First-principles data

compound, symmetry, case, theory, remark, result
AlGaZr₄C₂, "P6̄m2, No. 187", "neutral aluminum-on-gallium antisite defect, relative to the pure elements, supercell of 32 atoms", GGA-PBE, -, defect formation energy 0.34 eV
Ga₂In₂S₃Te, "Cm, No. 8", -, PBE+D3(BJ), -, hole effective mass (harmonic mean over directions) 0.330 m_0
Zr₄CaSrBa₂O₁₂, "I4/mmm, No. 139", -, r²SCAN, doubtful, hole effective mass (harmonic mean over directions) 1.293 m_0
Ti2Sn2S7Se, P3m1, "Bi substituting for Sn (site 2 of 2), 1 in 6", PBE+D3(BJ), -, substitutional energy 1.46 eV
2H-SiC, "P6₃mc, No. 186", "(101̄0) slab, slab thickness 10.7 Å, H-passivated", LDA, doubtful: it includes the strain energy of another functional's geometry, surface formation energy with respect to the bulk and H₂ molecules -0.100 J/m²
Ti3SnS8, P-3m1, "sheet, 1 layer", PET-OMAD-S (machine-learned potential), doubtful: it includes the strain energy of another functional's geometry, formation energy from the elements -1.06 eV atom⁻¹
HfSTe, -, "neutral hafnium vacancy in a sheet, relative to the pure elements, supercell of 36 atoms", GGA-PBE, doubtful: it includes the strain energy of another functional's geometry, defect formation energy 3.97 eV
CdMg3O4, Amm2, -, GGA-PBEsol, -, average electronic part of the relative permittivity 3.501; mean long-wavelength refractive index 1.871
SnGeS₄, "P2/m, No. 10", "isolated sheet, 1L nanosheet", LDA, -, conduction band minimum below the vacuum level 5.65 eV
VNbO₅, "Cm, No. 8", "(010) slab, 7.5 Å thick film", LDA, -, conduction band minimum below the vacuum level 5.43 eV
MgSiN2, R3m, "C substituting for N (3-fold site), 1 in 14", r²SCAN, -, net μ_spin per cell 1 μB; maximum local spin moment 0.118 μB
PrCdMg₂, "Fm3̄m, No. 225", -, SCAN, -, cell volume per atom 23.9 Å^3/atom
HfSrP₂, "R3̄m, No. 166", "yttrium at the strontium position, 1 in every 7 substituted", GGA-PBEsol, -, substitutional energy -0.97 eV
Pd₂CaGe₂, "I4/mmm, No. 139", -, vdW-DF-cx, doubtful: it includes the strain energy of another functional's geometry, formation energy from the elements -0.71 eV atom⁻¹
AuSrSi₃, "I4mm, No. 107", "palladium at the gold position, 1 in every 5 substituted", PET-MAD-S 1.6 (machine-learned potential), -, substitutional energy -0.90 eV
Mg2ZnO3, P-3m1, "(10-10) surface, 5.2 Å film", GGA-PBEsol, -, avg. NN distance r_NN 1.960 Å; separation of the film's two opposite outermost atomic planes 4.426 Å; minimum atomic pair distance r_min 1.895 Å